DFT results

* clean Cu(111), ordered monolayer of the sulfonic acid C18H38O3S (R-SO3H → RSO3* + ½ H2, R = octadecyl), molecular coverage 5.21 nm⁻², 2 per periodic cell: optB88-vdW on rev-vdW-DF2 geometries (remark: not checked against measurements; noisy by about 0.05 eV) work function of the bare surface 5.10 eV